Simulation summary

Within hybrid DFT (HSE06), Sn on Al's site in MgAl2O4 spinel [Fd-3m] is found to have a distance from the Sn atom to its nearest neighbour, O (charge +1) of 2.03 Å, a displacement of the Sn atom from the lattice site (charge +1) of 0.00 Å, a distance from the Sn atom to its nearest neighbour, O (charge -1) of 2.21 Å, a displacement of the Sn atom from the lattice site (charge -1) of 0.26 Å, a distance from the Sn atom to its nearest neighbour, O (charge -3) of 2.32 Å and a displacement of the Sn atom from the lattice site (charge -3) of 0.03 Å.